DFT results

Crystal  Space group  Theory  Calculated direct band gap [eV]  Directionally averaged hole effective mass (harmonic mean) [m0]
CdPb4Te5  No. 139  HSEsol  1.243  0.143